Calculations on KBaTi2O6 (Fm-3m) with GAM yield a N(E) within ~0.2 eV of EF of 0.572 states/eV per atom and a largest local spin magnetic moment μ_spin of 0.000 Bohr magnetons.
Calculations on Mg2ZnCdSn2O8 (Imm2) with GGA-PBEsol yield a lowest zone-centre optic mode frequency (negative when imaginary) of 110.9 1/cm, an average ε∞ of 4.181 and a static refractive index n(0) averaged over directions of 2.045.
Calculations on BSi2P (I-42d, No. 122) (-1.2% uniaxial strain parallel to [100]) with r²SCAN yield a theoretical Eg of 0.47 eV.
Calculations on Rb2KTeH (P4/mmm, No. 123) (+2% uniaxial strain parallel to [100]) with SG4 yield an atomic volume of 33.5 Å3/atom.